GGA-PBEsol run on AuBTi (P-3m1) finished: lowest zone-center optical phonon frequency (negative if imaginary) = 55.60 cm⁻¹, 300 K lattice-scattering resistivity in the basal plane = 33.06 μΩ-cm, phonon contribution to the c-axis resistivity at 300 K = 40.86 μΩ-cm, electron-phonon mass enhancement parameter λ = 0.230, electronic mean free path at T = 300 K = 7.178 nm
PET-OMAD-S+D3(BJ) (machine-learned potential) run on AuLiMgZr (F-43m) finished: lowest zone-center optical phonon frequency (negative if imaginary) = 149.6 cm⁻¹
PET-OMAD-S (machine-learned potential) run on AlCaPt2Zr (I-4m2) finished: lowest zone-center optical phonon frequency (negative if imaginary) = 87.88 cm⁻¹
GGA-PBEsol run on t-zirconium oxide, under uniaxial strain of +2% in the [001] direction finished: lowest zone-center optical phonon frequency (negative if imaginary) = 96.95 cm⁻¹, lattice thermal conductivity at 300 K, averaged over x, y and z = 4.584 W m⁻¹ K⁻¹, basal-plane (⊥ c) lattice thermal conductivity at T = 300 K = 5.127 W m⁻¹ K⁻¹, c-axis lattice thermal conductivity at 300 K = 3.498 W m⁻¹ K⁻¹, average κ_L at 300 K (isotopically pure) = 4.598 W m⁻¹ K⁻¹; vs expt.: unstrained ZrO2 (P42/nmc): thermal conductivity 2.3 W/(m K) (TZP ceramic); unstrained ZrO2 (tetragonal (Y-TZP), P42/nmc): thermal conductivity 3 W/(m K) (ceramic, yttria-stabilised); unstrained ZrO2 (tetragonal, P42/nmc): thermal conductivity 2.5 W/(m K) (ceramic, 293 K, Y2O3-stabilised (Y-TZP))
GGA-PBEsol run on rutile iridium dioxide, shear strain of +2.25% between the [100] and [001] directions finished: lowest zone-center optical phonon frequency (negative if imaginary) = 176.9 cm⁻¹
GGA-PBEsol run on In3IrPdTi3 (P-6) finished: lowest zone-center optical phonon frequency (negative if imaginary) = 76.71 cm⁻¹, 300 K lattice-scattering resistivity in the basal plane = 173.0 μΩ-cm, phonon contribution to the c-axis resistivity at 300 K = 81.74 μΩ-cm, electron-phonon mass enhancement parameter λ = 0.652, electronic mean free path at T = 300 K = 2.166 nm
r²SCAN run on RbAuSeO2 (C2/c) finished: lowest zone-center optical phonon frequency (negative if imaginary) = 22.85 cm⁻¹, average high-frequency dielectric constant = 3.776, isotropically averaged refractive index n(λ → ∞) = 1.943
SevenNet-0 (machine-learned potential) run on AuCuPd2V6 (Amm2), uniaxial [001] strain of -3%, laterally clamped finished: lowest zone-center optical phonon frequency (negative if imaginary) = 48.13 cm⁻¹